[r²SCAN] monoclinic Tl2Ti2AsPSe10 (space group No. 8) (remark: doubtful: it includes the strain energy of another functional's geometry): energy of mixing from TlTiPSe5 and TlTiAsSe5 in the P-1 structure = 0.276 meV/atom